Hf2S2TeSe in Cm, 1 + 1 superlattice; HSE06; theoretical energy gap: 0.32 eV
Bi2S3, sheet, two layers, parallel, S over Bi; PBEsol+D3(BJ); electron affinity χ: 5.15 eV